Calculated properties

Compound & Space group & Method & Plasma frequency ω_p [eV] & √⟨v_F²⟩ [×10⁵ m/s] & ρ_0 × λ [×10⁻¹⁶ Ω m²] & Smallest intraband plasma frequency [eV] & Maximum plasma frequency [eV] & Best-axis ρλ [×10⁻¹⁶ Ω m²] \\
\hline
Sc4MgRh2 & R-3m & r2SCAN meta-GGA & 3.19 & 3.19 & 17.0 & 2.79 & 3.37 & 15.7 \\